Simulation summary

rhombohedral LiPrTl2 (space group #166) | DFT (PBE) | V/N 26 Å³/atom